Crystal	Case	Theory	Remark	Result
C2H6 adsorption complex on an isolated two-dimensional WS2 single layer	undissociated, 0.72 molecules/nm²	r2SCAN+rVV10	not checked against measurements	Ead (negative values indicate attraction to the surface) -0.19 eV
Zn vacancy near the interface of amorphous Al2O3 on ZnO(11-20)	z = 2.3 Å into ZnO, with z = 0 at interface 1	TASK	one site in one model; shallow levels aren't counted	stable charge state at the VBM of ZnO 1 e; q (EF at ZnO CBM) -2 e